| Crystal | System | Theory | Remark | Result |
|---|---|---|---|---|
| non-crystalline InGaZnO4 | Ga atom (bonded to 5 O; 3.96 Å from the defect) at an O vacancy (charge 0; the missing O was bonded to 1 In and 3 Zn; nearest metals Zn at 1.6 Å, In at 1.7 Å, Zn at 1.8 Å, Zn at 2.8 Å and Zn at 3.3 Å) | LAK on r²SCAN geometries | such values missed their lab check; a learned potential made the glass; includes a lasting rearrangement of the glass | ⁷¹Ga quadrupolar coupling constant C_Q 3.7 MHz |
| methylated amorphous SiO2 (a model of SiOCH), with 2.8 Si-CH3 and 1.4 OH per nm² | reaction O-H* + CoCp(CO)2 → O-Co(CO)2* + CpH (CoCp(CO)2 = dicarbonyl(cyclopentadienyl)cobalt), 1.45 nm² cell, gas at 10 Pa | transition-state theory on r²SCAN+rVV10 | not checked against measurements; a structure isn't fully relaxed; one patch of a glass that a learned potential made; the slab may have a lower form | Arrhenius activation energy for desorption of the gaseous product at 250 °C 0.72 eV; lg(A/s⁻¹), desorption of the gaseous product, T = 250 °C 17.2; base-10 logarithm of the product desorption rate constant in s⁻¹ at 250 °C 10.3 |